crystal  space group  case  theory  remark  highest-frequency Γ mode without LO–TO splitting [cm⁻¹]
AgCuGeHgSe4  I-4, tetragonal  -  DFT-PBEsol  without LO-TO splitting  256
Ba2O5Tl2  Ima2, orthorhombic  -  N12  without LO-TO splitting  546
Al2BaO4  P6322, hexagonal  -  DFT-PBEsol  without LO-TO splitting  966
Cd2Hg3Se5  R3m  -  DFT-r2SCAN  without LO-TO splitting  188
GaGe2O7Sc  C2, monoclinic  -  SevenNet-l3i5 (machine-learned potential)  without LO-TO splitting  896
Li7TaO6  R3  -2.25% biaxial strain in the (11-20) plane, other dimensions held  DFT-r2SCAN  without LO-TO splitting  790
CrFeCoSi  F-43m  -  BEEF-vdW  without LO-TO splitting  328
NbPd4  I4/m, tetragonal  -  MACE-MPA-0 (machine-learned potential)  without LO-TO splitting  184